{"formula": "CaAl2PtPb", "sg": "Fmm2", "xc": "HSE06", "average DOS within approximately ±0.4 eV of the Fermi level [states/eV per atom]": 0.282, "ω_max(Γ) of the simulation cell [cm-1]": 356.3}